Computed values

SnGaAl$_{3}$Sb$_{2}$Te (Cm, monoclinic) by hybrid DFT (HSE06) → mixing enthalpy with respect to I$\bar{4}$2m Ga$_{4}$SnSb$_{2}$Te and I$\bar{4}$2m Al$_{4}$SnSb$_{2}$Te 0.449 meV per atom